PBEsol gives a neutral H interstitial (H_i) in YZr5N6 (space group C2/m) (36-atom cell, from the pure elements) an E_f of 1.24 eV.
WC predicts that Ti3W2Zn(110) surface (space group P4/mmm) (9.0 Å film) (remark: doubtful: it includes the strain energy of another functional's geometry) has a surface formation energy of 2.59 J m⁻².
MS0 predicts that TaPt (space group Pmma) has an average DOS within approximately ±0.2 eV of the Fermi level of 0.754 states/eV per atom and a mean Fermi speed of 4.068 10⁵ m/s.
HSE06 gives an Au dopant on a Mg site (Au_Mg) (site 3 of 3) in Ba2Mg4Sn3Ge (space group C222) (1 in 12) an average DOS within approximately ±0.4 eV of the Fermi level of 0.262 states/eV per atom.